Q: What does r2SCAN give for H_i near the SiO₂/Si(001) interface in model 2 (Δz = 0.4 Å into Si from interface 2, 2 Si bonded in the +1 state, 1 Si in the -1 state) (remark: one site in one model; a metastable level in HSE06; the same calculation in HSE06 missed its lab check)?
A: The Et − Ev (0/-1), Si is 0.53 eV.

Task: estimate the HSE06 result for an O vacancy near the interface of La-doped HfO2/SiO2 on Si(001) (0.2 Å into the amorphous HfO2 from interface 2, the first interface of SiO2 with HfO2) (remark: one site in one model; one charge is only metastable; includes a wider rearrangement of the stack; a lower structure may be missing; this method missed its lab check).
Answer: Et − Ev (+2/+1), Si 2.37 eV and Et − Ev (+2/0), Si 1.54 eV